First-principles data

r2SCAN predicts that orthorhombic Sc₅As₂Te₂ (Cmce, no. 64) has a formation energy from the elements of -1.3 eV/atom.
r2SCAN+U gives K2Ni2(SO4)3 (P213) a formation energy from the elements of -1.8 eV/atom.
r2SCAN+rVV10 gives hexagonal SnY₆Sb₂ (P-62m, no. 189) a formation energy from the elements of -0.9 eV/atom.
r2SCAN predicts that tetragonal Al₂AuY₂ (P4/mbm, no. 127) has a formation energy from the elements of -0.6 eV/atom.
r2SCAN+rVV10 gives orthorhombic Bi₂CaBa₂ (Ibam, no. 72) a formation energy from the elements of -1.1 eV/atom.
r2SCAN predicts that rhombohedral ZnRh₂CoSc₄ (R-3m, no. 166) has a formation energy from the elements of -0.7 eV/atom.
r2SCAN+U gives triclinic V₂O₃F₃ (P1, no. 1) a formation energy from the elements of -2.7 eV/atom.
r2SCAN+rVV10 predicts that monoclinic C₁₀H₂Ag₄O₈ (P2₁/c, no. 14) has a formation energy from the elements of -0.5 eV/atom.
r2SCAN gives monoclinic In₁₄Ca₁₃ (C2/m, no. 12) a formation energy from the elements of -0.5 eV/atom.
r2SCAN gives monoclinic Rh₂Mg₃La₂ (C2/m, no. 12) a formation energy from the elements of -0.5 eV/atom.
r2SCAN predicts that rhombohedral Y₈CP₃S₄ (R-3m, no. 166) has a formation energy from the elements of -2.0 eV/atom.
r2SCAN+rVV10 gives orthorhombic SrTl₂LiBr₅ (Cmc2₁, no. 36) a formation energy from the elements of -1.6 eV/atom.
r2SCAN+rVV10 gives monoclinic ThPdRbS₃ (P2₁/m, no. 11) a formation energy from the elements of -1.6 eV/atom.
r2SCAN predicts that SrPdAgGa2 (I-4m2) has a formation energy from the elements of -0.5 eV/atom.
r2SCAN gives trigonal Ag₂PtY₃ (P-3m1, no. 164) a formation energy from the elements of -0.7 eV/atom.
r2SCAN+rVV10 predicts that cubic ThCs₂Br₆ (Fm-3m, no. 225) has a formation energy from the elements of -2.1 eV/atom.
r2SCAN+U gives monoclinic Pu₂S₃O₁₂ (C2/c, no. 15) a formation energy from the elements of -2.3 eV/atom.
r2SCAN predicts that monoclinic Au₂Pd₃Ti₄ (C2/m, no. 12) has a formation energy from the elements of -0.5 eV/atom.
r2SCAN predicts that monoclinic ReMgYb₂O₆ (P2₁/c, no. 14) has a formation energy from the elements of -2.8 eV/atom.
r2SCAN gives tetragonal Hf₃Se (I-4, no. 82) a formation energy from the elements of -0.6 eV/atom.
r2SCAN predicts that monoclinic V₄NbN₂ (C2/m, no. 12) has a formation energy from the elements of -0.8 eV/atom.
r2SCAN predicts that tetragonal AlMn₃V₂ (P4/mmm, no. 123) has a formation energy from the elements of -0.3 eV/atom.
r2SCAN predicts that monoclinic NpRb₃Cs₂O₆ (C2/m, no. 12) has a formation energy from the elements of -2.1 eV/atom.
r2SCAN+U predicts that monoclinic NaMo₂P₃O₁₂ (C2, no. 5) has a formation energy from the elements of -2.4 eV/atom.